According to r²SCAN+rVV10, Ca₃S₂Te (P3̄m1, no. 164) has an energy offset between the first and second valence bands of 0.00 eV. According to r²SCAN, Fe₆ScZn₆ (Immm, no. 71) has a saturation magnetisation μ_0M_s of 0.87 T and a spin polarization at EF of -58 %. According to r²SCAN, Sr2Ag2IrO6 (C2/m) has a Bader volume averaged over Ag sites of 27.1 Å3, a Bader volume averaged over Sr sites of 17.8 Å3, a Bader volume averaged over Ir sites of 10.8 Å3 and a Bader volume averaged over O sites of 15.2 Å3. According to r²SCAN, B₂Co₅Sc₂W (P4/mbm, no. 127) has a n(Sc 3d) per atom summed over filled states of 1.9, a DOS-weighted average of E − EF over occupied Sc 3d states of -2.52 eV, a n(W 5d) per atom summed over filled states of 5.0, a DOS-weighted average of E − EF over occupied W 5d states of -3.02 eV, a n(Co 3d) per atom summed over filled states of 7.8 and a DOS-weighted average of E − EF over occupied Co 3d states of -2.31 eV.